## Al2CaGeO6 (space group R-3, rhombohedral)
r2SCAN results
VB1–VB2 splitting: 0.07 eV